{"compound": "C₁₈H₈N₄Te₂", "space_group": "C2/m, no. 12", "method": "r2SCAN+D3(BJ)", "avg. 1NN shell distance (Te site) [angstrom]": 2.119}
{"compound": "In₂TiTe₃", "space_group": "P2₁/m, no. 11", "method": "r2SCAN+rVV10", "avg. 1NN shell distance (Te site) [angstrom]": 2.829}
{"compound": "Li₂SnGeTe₄", "space_group": "Cm, no. 8", "method": "DFT-PBEsol", "avg. 1NN shell distance (Te site) [angstrom]": 2.742}
{"compound": "Y₅Te₇", "space_group": "C2/m, no. 12", "method": "DFT-r2SCAN", "avg. 1NN shell distance (Te site) [angstrom]": 3.123}
{"compound": "C₂H₈CdI₂N₄Te₂", "space_group": "P2₁/c, no. 14", "method": "HSE06+D3", "avg. 1NN shell distance (Te site) [angstrom]": 2.108}